CuKSe3Zr (Cmcm, No. 63) was studied in r2SCAN, where its electron effective mass equals 0.71 m_e.
Within r2SCAN, As3LaZn3 (P6_3/mmc, No. 194) is found to have an electron effective mass of 0.50 m_e.
K8P4Ti (Fd-3m, No. 227) was studied in r2SCAN+rVV10, where its electron effective mass equals 2.30 m_e.
Within r2SCAN, Cd4GeS6 (Cc, No. 9) is found to have an electron effective mass of 0.23 m_e.
Within r2SCAN+U, Co3Mn3Nb2O16 (P1, No. 1) is found to have an electron effective mass of 7.10 m_e.
CaF7HfTl (Cmcm, No. 63) was studied in r2SCAN, where its electron effective mass equals 1.10 m_e.
Within r2SCAN+rVV10, K3BrCl2 (P-3m1) is found to have an electron effective mass of 0.43 m_e.
B2Co3O6 (P2_12_12, No. 18) was studied in r2SCAN+U, where its electron effective mass equals 14.00 m_e.
LiCdPdF6 (P42nm) was studied in r2SCAN, where its electron effective mass equals 2.80 m_e.
C18H16Br2N4 (P2_1/c, No. 14) was studied in r2SCAN+rVV10, where its electron effective mass equals 4.60 m_e.
Within r2SCAN+rVV10, C14H15N3O4 (P-1, No. 2) is found to have an electron effective mass of 2.10 m_e.
Within r2SCAN+U+rVV10, Cl6KTl2V (R-3, No. 148) is found to have an electron effective mass of 6.50 m_e.